formula & symmetry & system & method & remark & result \\
\hline
BSi$_2$As & #122 & biaxially strained by +0.5% in the (100) plane & r2SCAN+SOC & - & atomic volume 16.3 Å³/atom \\
Nb$_3$TiB$_4$ & #8 & - & r2SCAN & - & average distance from Nb to its 7 nearest neighbors 2.429 Å; average distance from Ti to its 7 nearest neighbors 2.420 Å \\
wurtzite GaAs & P63mc & +3% biaxial strain in the (11-20) plane & Tersoff (force field) & - & E$_{strained}$ − E$_{unstrained}$ 17.48 meV per atom; ⟨σ$_∥$⟩ (tension positive) 4.029 GPa \\
SnSb$_2$As & #25 & - & HSE06 & doubtful: the cell and its end members may not have kept one structure & alloy formation enthalpy from the Pmm2 parent compounds SnSb$_3$ and SnAs$_3$ 11.73 meV per atom \\
ordered In$_{0.25}$Ga$_{0.75}$As$_{0.5}$Sb$_{0.5}$ & #38 & at 2 GPa & r2SCAN & - & frequency of the lowest Γ-point optical mode (negative values denote imaginary frequencies) 41.02 cm⁻¹ \\
PbHfS$_3$Te & #156 & - & r2SCAN+rVV10 & - & atomic volume 26.0 Å³/atom \\
Al$_4$Ga$_2$N$_3$As$_3$ & #8 & ε_[100] = +1.6%, uniaxial & r2SCAN & - & mean density of states in a window of roughly ±0.4 eV centred on E$_F$ 0.054 states/eV per atom \\
SnAgNi$_2$ & #63 & - & PBEsol & - & frequency of the lowest Γ-point optical mode (negative values denote imaginary frequencies) 53.05 cm⁻¹; dimensionless electron–phonon coupling λ$_{el}$-ph 0.310; electron mean free path at 300 K 8.306 nm \\
Ca$_2$LiPO & #123 & - & PBEsol+D3 & - & isotropic shear modulus μ (Hill approximation) 60.88 GPa; polycrystalline Young's modulus (Hill) 143.9 GPa; C$_{11}$ 181.7 GPa; C$_{12}$ 35.19 GPa; C$_{13}$ 28.46 GPa \\
Zn$_7$Se$_3$Te$_4$ & #160 & - & HSE06 & - & theoretical bandgap 1.43 eV \\
Ag2CO3 & P21/m & - & r2SCAN & - & frequency of the lowest Γ-point optical mode (negative values denote imaginary frequencies) 16.58 cm⁻¹ \\
Mg2TiO4 & C2/m & - & OFR2 & - & theoretical bandgap 2.80 eV \\
15R-carborundum & #160 & biaxially strained by +0.8% in the (11-20) plane & Tersoff (force field) & - & frequency of the lowest Γ-point optical mode (negative values denote imaginary frequencies) 193.1 cm⁻¹ \\
Zr4TiZn & P4/mmm & - & PBEsol & - & bulk modulus 102 GPa \\
Sr$_3$SSe$_2$ & #164 & - & WC & - & hole effective mass (harmonic mean over directions) 0.450 mₑ \\
Ga$_2$ZnSc & #166 & - & PBEsol & - & bulk modulus 82 GPa \\
Bi$_2$S$_2$Te & #12 & ε_[100] = -1.5%, uniaxial & PBE0 & - & theoretical lowest direct bandgap 2.334 eV \\
AlGa$_3$N$_3$Sb & #8 & biaxially strained by -1.2% in the (001) plane & BEEF-vdW & - & mean density of states in a window of roughly ±0.2 eV centred on E$_F$ 0.060 states/eV per atom; E$_{strained}$ − E$_{unstrained}$ 2.186 meV per atom; ⟨σ$_∥$⟩ (tension positive) -1.902 GPa \\
Mo$_5$Ta$_3$ & #65 & - & r2SCAN+SOC & - & mean density of states in a window of roughly ±0.2 eV centred on E$_F$ 0.486 states/eV per atom \\
PdNaO$_6$Br & #149 & - & r2SCAN+D3(BJ)-ATM & - & m$_e$* 1.92 mₑ \\
HfNbRuZn & I4/mmm & - & HSE06 & - & atomic volume 16.6 Å³/atom \\
MoCu3 & Pmmn & on the lattice of MoNi3 & PBEsol & - & frequency of the lowest Γ-point optical mode (negative values denote imaginary frequencies) 112.4 cm⁻¹ \\
NiZr$_3$N & #63 & - & HSE06 & - & frequency of the lowest Γ-point optical mode (negative values denote imaginary frequencies) 106.8 cm⁻¹ \\
MnFePt & Imm2 & - & optB88-vdW & not the ground state; doubtful: it includes the strain energy of another functional's geometry & E$_{form}$ -0.01 eV atom⁻¹ \\